DFT results

compound  symmetry  case  functional  remark  result  expt.
Li5Sb (lithium antimonide)  #155  +1.6% biaxial strain in the (0001) plane, other dimensions held  GGA-PBE  -  DOS near E_F (about ±0.2 eV) 0.407 states/eV per atom; strain energy per atom 1.556 meV atom⁻¹; average in-plane stress (tensile positive) 0.889 GPa  -
D03-ordered AlFe3  -  -  r²SCAN  -  DOS near E_F (about ±0.2 eV) 0.932 states/eV per atom; average Fermi velocity 3.098 10⁵ m/s; spin polarization near the Fermi level -63.32 %; largest single-site spin moment (m_max) 2.599 μ_B  ordered moment 2.14 μB (ordered bcc, for Fe, Fe site with eight Fe neighbours)
intermetallic CuAl  #221  -  RPBE  -  DOS near E_F (about ±0.2 eV) 0.357 states/eV per atom; average Fermi velocity 9.183 10⁵ m/s  -
Ba2CaOsO6 (barium calcium osmium oxide)  #225  at 3 GPa  GGA-PBE  -  DOS near E_F (about ±0.2 eV) 0.464 states/eV per atom; spin polarization near the Fermi level 76.48 %; largest single-site spin moment (m_max) 1.214 μ_B  -
RbKDy2S4 (rubidium potassium dysprosium sulfide)  #12  -3% biaxial strain in the (001) plane, other dimensions held  GGA-PBE  -  DOS near E_F (about ±0.2 eV) 1.190 states/eV per atom; spin polarization near the Fermi level -100 %; largest single-site spin moment (m_max) 4.817 μ_B; strain energy per atom 16.68 meV atom⁻¹; average in-plane stress (tensile positive) -3.587 GPa  -
MnP-type NiSi  #62  +1% uniaxial strain along [010], other dimensions held  GGA-PBEsol  -  DOS near E_F (about ±0.2 eV) 0.245 states/eV per atom; strain energy per atom 0.928 meV atom⁻¹; σ_uniaxial (tensile > 0) 2.380 GPa  -
InSbSe3  -  sheet  RPBE  -  DOS near E_F (about ±0.2 eV) 0.239 states/eV per atom  -
intermetallic LaPd5  #191  +3% biaxial strain in the (0001) plane  GGA-PBE  -  DOS near E_F (about ±0.2 eV) 0.864 states/eV per atom; strain energy per atom 19.22 meV atom⁻¹; average in-plane stress (tensile positive) 5.113 GPa  -
LiMgGa2Ge2  P3m1  +6.75% shear strain between [0001] and [1-100]  DFT-LDA  -  DOS near E_F (about ±0.2 eV) 0.297 states/eV per atom  -
CaTaO3 (calcium tantalum oxide)  #221  -  GGA-PBE  -  DOS near E_F (about ±0.2 eV) 0.242 states/eV per atom; modulus of rigidity (Hill average) 58.27 GPa; E_VRH 158.6 GPa; single-crystal elastic constant C11 396.9 GPa; single-crystal elastic constant C12 85.65 GPa; single-crystal elastic constant C44 25.84 GPa  -
Si3Ge2Sn  P3m1  -0.5% uniaxial strain along [0001]  GGA-PBE  -  DOS near E_F (about ±0.2 eV) 0.064 states/eV per atom; strain energy per atom 0.252 meV atom⁻¹; σ_uniaxial (tensile > 0) -0.680 GPa  -
rock-salt AsSn  -  -  r²SCAN  doubtful  DOS near E_F (about ±0.2 eV) 0.318 states/eV per atom  -
HfC  P63/mmc  started as NiAs type  GGA-PBEsol  -  DOS near E_F (about ±0.2 eV) 0.230 states/eV per atom; average Fermi velocity 4.817 10⁵ m/s; modulus of rigidity (Hill average) 140.5 GPa; E_VRH 349.6 GPa; relative energy (rocksalt phase = 0) 559.3 meV atom⁻¹; ν (Hill average) 0.244  HfC (Fm-3m): shear modulus 193 GPa (300 K), Young's modulus 400 GPa (293 K); HfC (rock salt, Fm-3m): Poisson's ratio 0.17
intermetallic AuIn  #164  -  revPBE  -  DOS near E_F (about ±0.2 eV) 0.394 states/eV per atom  -
Ta  #229  -  vdW-DF-cx  -  DOS near E_F (about ±0.2 eV) 1.310 states/eV per atom; average Fermi velocity 6.136 10⁵ m/s; modulus of rigidity (Hill average) 70.98 GPa; E_VRH 191.4 GPa; single-crystal elastic constant C11 293.0 GPa; single-crystal elastic constant C12 169.4 GPa  shear modulus 69 GPa (bcc (A2)), Young's modulus 185 GPa (annealed), C11 267 GPa (bcc), C12 157 GPa (bcc)
β-BMn  -  no spin  GGA-PBE  -  DOS near E_F (about ±0.2 eV) 1.194 states/eV per atom  -
Hf2Nb3N5 (hafnium niobium nitride)  #166  -  GGA-PBEsol  -  DOS near E_F (about ±0.2 eV) 0.390 states/eV per atom  -
ReS2Te2V  #187  on the lattice of MoReS2Te2  PBE+D3(BJ)  -  DOS near E_F (about ±0.2 eV) 0.692 states/eV per atom  -
B2 CaCd  Pm-3m  on the lattice of CaIn  GGA-PBE  -  DOS near E_F (about ±0.2 eV) 0.688 states/eV per atom; average Fermi velocity 6.843 10⁵ m/s  -
MoAs (molybdenum arsenide)  #194  -  LAK  -  DOS near E_F (about ±0.2 eV) 0.416 states/eV per atom; average Fermi velocity 6.008 10⁵ m/s  -
θ-Ga2Cu  P4/mmm  -  DFT-LDA  -  DOS near E_F (about ±0.2 eV) 0.316 states/eV per atom; average Fermi velocity 11.16 10⁵ m/s  -
CeYCo4Si4  C2/m  -  GGA-PBE  doubtful  DOS near E_F (about ±0.2 eV) 0.778 states/eV per atom  -
intermetallic Ag3Hg  #221  -  GGA-PBEsol  -  DOS near E_F (about ±0.2 eV) 0.257 states/eV per atom; average Fermi velocity 13.21 10⁵ m/s; modulus of rigidity (Hill average) 28.01 GPa; E_VRH 77.41 GPa; single-crystal elastic constant C11 129.2 GPa; single-crystal elastic constant C12 99.27 GPa  -
CoNbSe4 (cobalt niobium selenide)  #187  -0.5% biaxial strain in the (0001) plane  vdW-DF-C09  -  DOS near E_F (about ±0.2 eV) 0.771 states/eV per atom; strain energy per atom 0.460 meV atom⁻¹; average in-plane stress (tensile positive) -0.994 GPa  -
rhombohedral Bi  R-3m  -  rSCAN  doubtful  DOS near E_F (about ±0.2 eV) 0.062 states/eV per atom  -
CN3V4  #156  -2.25% uniaxial strain along [11-20], other dimensions held  r²SCAN  -  DOS near E_F (about ±0.2 eV) 0.623 states/eV per atom; strain energy per atom 4.784 meV atom⁻¹; σ_uniaxial (tensile > 0) -6.259 GPa  -
TaZrN2  P3m1  at 6 GPa  r²SCAN  -  DOS near E_F (about ±0.2 eV) 0.684 states/eV per atom; average Fermi velocity 2.981 10⁵ m/s  -
ordered Sn0.125Ge0.875  #8  at 1 GPa  GFN1-xTB (tight binding)  -  DOS near E_F (about ±0.2 eV) 0.026 states/eV per atom  -
TiCr3Al2C2  P3m1  -  rSCAN  -  DOS near E_F (about ±0.2 eV) 0.537 states/eV per atom  -
intermetallic Y2In  #194  -  PBE+rVV10L  -  DOS near E_F (about ±0.2 eV) 1.308 states/eV per atom  -
Pb2ZrTaO6  P4/mmm  -  rSCAN  -  DOS near E_F (about ±0.2 eV) 0.447 states/eV per atom  -
Ag4AsI  #139  on the lattice of Na4AsI  GGA-PBE  -  DOS near E_F (about ±0.2 eV) 0.317 states/eV per atom  -